- amorphous Al2O3 on amorphous InGaZn4O7, Ga atom (bonded to 4 O at 1.83 to 1.95 Å; at the interface) in a stack: PBEsol ΔSCF on HSE06 geometries (remark: atoms' shifts narrowly missed their lab check; one small model of the interface) ΔEB(Ga 2p) referenced to the average line position inside the a-InGaZn4O7 layer 0.90 eV, initial-state contribution to the Ga 2p core-level shift relative to the mean line inside the amorphous InGaZn4O7 0.72 eV, final-state contribution to the Ga 2p core-level shift relative to the mean line inside the amorphous InGaZn4O7 0.18 eV
- reaction Mo((CH3)3CN)2(N(CH3)2)2* + H* → Mo((CH3)3CN)2(N(CH3)2)* + HN(CH3)2* on Mo(110) precovered with 4.6 H per nm², 1.75 nm² cell: harmonic transition-state theory on RPBE//rev-vdW-DF2 (remark: the barrier may be too low, as DFT didn't follow the whole path; DFT didn't follow the whole path; may be too fast, as any rise to the separated fragments isn't counted) log10 of the forward reaction rate per site in s⁻¹ at unit coverages and 200 °C -1.9, log10 of the forward reaction rate per site in s⁻¹ at unit coverages and 300 °C 0.8, log10 of the forward reaction rate per site in s⁻¹ at unit coverages and 400 °C 2.8
- Ru (0001), bare, reaction Hf(NEtMe)4 → C12H31HfN4* + H* (by C-H scission; Hf(NEtMe)4 = tetrakis(ethylmethylamido)hafnium) at a full inhibitor layer of aniline (bound by aniline → C6H6N* + ½ H2; 1.9 per nm²), less one molecule per cell,, 1.57 nm² cell, gas at 10 Pa: transition-state theory on rev-vdW-DF2//r2SCAN+rVV10 (remark: not checked against measurements; assumes that the H is carried off; with estimated vibrations) log10(r_net / s⁻¹) per site at 150 °C, competing reactions neglected 4.1, log10(r_net / s⁻¹) per site at 250 °C, competing reactions neglected 4.1, log10(r_net / s⁻¹) per site at 350 °C, competing reactions neglected 4.0
- Si(100)-p(2×2) (clean, buckled dimers), Si atom (in Cl5Si2; bonded to 3 Cl and Si) of reacted Si2Cl6 (split into Cl5Si2 (on Si) and Cl (on Si)), coverage 0.85 per nm²: r2SCAN ΔSCF on r2SCAN+rVV10 geometries (remark: its lab check passed, but had no case like this; other products may be lower) Si 2p3/2 core-level binding energy (CLBE, from the surface's pre-adsorption vacuum level, aligned to one measured peak) 107.88 eV, ΔEB(Si 2p3/2) relative to the substrate line 3.64 eV, initial-state Si 2p3/2 chemical shift referenced to the substrate signal 2.54 eV, final-state (screening) contribution to the Si 2p3/2 binding energy shift from the substrate line 1.10 eV
- amorphous InGaZnO4 quenched at 270 K/ps, O atom (bonded to 2 Ga and 1 Zn; 2.94 Å from the defect) at an O vacancy (charge 0; the missing O was bonded to 1 In, 1 Ga and 2 Zn; nearest metals In at 1.6 Å, Zn at 1.8 Å, Ga at 2.3 Å, Zn at 2.8 Å and Ga at 3.4 Å): r²SCAN (remark: such values missed their lab check; a learned potential made the glass) ¹⁷O quadrupolar coupling constant C_Q 5.49 MHz, quadrupolar asymmetry parameter ηQ 0.78
- lutetium-doped wurtzite GaN (50% of cation sites), stress-free, one quasi-random Ga24Lu24N48 cell: PBEsol (remark: not checked against measurements) c-axis longitudinal acoustic velocity with piezoelectric stiffening 4.88 km s⁻¹
- Si–Cl bond scission by OH⁻(aq) in the SiH(SiH3)2–Cl cluster representing a halogen-etched Si surface, 3 further explicit waters, etchant at 1 mol/L, direct path with no adduct: LC-ωPBE-D3(BJ)/SMD//B3LYP-D4 (remark: this method missed its lab check) Gibbs free energy of association of the separated reactants into the reactant complex at 25 °C 41.1 kJ mol⁻¹, product-complex free energy at 25 °C, referenced to the free reactants -70.4 kJ mol⁻¹
- the aqueous cleavage of the Hf-O bond of Hf(OH)3-OSi(OH)3 (a cluster model of a silicate of Hf) by acid hydrolysis with H3O⁺, 3 further explicit waters, etchant at 1 mol/L, hydrolysis: LC-ωPBE-D3(BJ)/SMD//B3LYP-D4 (remark: this method missed its lab check; the change with temperature is unreliable; the metal has fewer neighbors than in many solids, so may react far more easily than its film; the metal may hold too few waters; ωB97M-V's barriers on metals are below measured ones; forms with a further bridge, which can be much lower, were left out) decadic logarithm of the Eyring–Polanyi rate per bond in s⁻¹ at 80 °C with etchant at 1 mol dm⁻³ 3.3, decadic logarithm of the Eyring–Polanyi rate per bond in s⁻¹ at 160 °C with etchant at 1 mol dm⁻³ 4.9
- wurtzite AlN co-doped with Mg (16.7% of cation sites) and Ta (8.33% of cation sites), (0001) film at -1% biaxial strain, one quasi-random Al36Mg8Ta4N48 cell: r2SCAN+rVV10 effective coordination number around Al 3.9, average bond length of Al 1.886 Å, effective coordination number around Mg 3.9, average bond length of Mg 2.034 Å, effective coordination number around Ta 3.9, average bond length of Ta 1.938 Å
- O at an interstitial site in amorphous In-Ga-Zn oxide (In:Ga:Zn = 3:1:2 at. ratio), at a site where it rests at charge 0 as a peroxide ion, with O bonded to Ga at 1.92 Å, Zn at 1.98 Å, and O bonded to Ga at 2.02 Å, Ga at 2.09 Å, Fermi level at the conduction band minimum, against ½O2: HSE06 (remark: a learned potential made the glass; not checked against measurements, and a related check on crystals missed; one site in one model) defect formation energy E^f[X^q] for q = 0 0.86 eV, defect formation energy E^f[X^q] for q = -2 -0.28 eV
- GaN (gallium nitride), Si_N center, net spin 2 μB at charge +1 and 1 μB at charge 0: HISS (remark: one charge is never the lowest (negative U); the same atoms are lower as another defect; the carrier changes its orbital on the way; from an extrapolated curve; such barriers missed their lab check, and real ones can be far lower) classical electron capture barrier at charge +1 from the configuration coordinate diagram 1.30 eV, ΔEb for hole capture, q = 0 (classical, from potential energy curves along the configuration coordinate) 0.45 eV
- AlSb (aluminum antimonide), Ge_Al center, charge +1, no free-carrier scattering, 1e20 defects/cm³: PBEsol (partly with r2SCAN force constants) + T-matrix and Boltzmann transport (remark: the same calculation in r2SCAN missed its lab check on dopants that give free carriers; the defect's scattering is probably a little low) phononic thermal conductivity kph at 200 K 48.3 W/m-K, phononic thermal conductivity kph at 400 K 23.5 W/m-K, phononic thermal conductivity kph at 600 K 15.0 W/m-K
- the reaction Ni(CH2CHCH2)2(g) + AlI3(g) → NiAl(s) + 3 C2H2(g) + 1/2 H2(g) + 3 HI(g): RPBE//rev-vdW-DF2 (remark: this method missed its lab check, putting depositions too far uphill) ΔE_rxn (electronic) 7.26 eV, Gibbs free energy of reaction at 200 °C and 1 bar partial pressure of each gas 3.52 eV, Gibbs free energy of reaction at 300 °C and 1 bar partial pressure of each gas 2.88 eV, Gibbs free energy of reaction at 400 °C and 1 bar partial pressure of each gas 2.23 eV
- MgO (space group Fm-3m), B on Mg's site next to F on O's site, in its lowest form at each charge: DD-r2SCAN (remark: not checked against measurements) min eig(Pij), elastic dipole tensor, q = +2, EF − E_VBM = 0 (positive for expansion) 2.1 eV, middle eigenvalue of the elastic dipole tensor, charge state +2, EF at the valence band maximum (positive for lattice expansion) 4.0 eV, most positive principal value of the elastic dipole tensor for charge state +2, Fermi level pinned at the VBM (positive for an expansive defect) 9.8 eV
- CoSi2 (cobalt silicide) (space group Fm-3m, no. 225), freestanding (111) thin film (t = 3.07 nm), 30 atomic layers, both faces Si-terminated and cut 0.77 Å above the next Co layer, with 8.2 F atoms/nm² adsorbed in an ordered layer on the top face: RPBE on rescaled r2SCAN geometries density of states at the Fermi energy per conductor atom 0.386 states/(eV atom)
- Σ9 (552)/(-1-12)[1-10] asymmetric tilt grain boundary in bcc Nb: PBEsol (remark: the same calculation in r2SCAN missed its lab check) grain boundary formation energy 1.296 J/m^2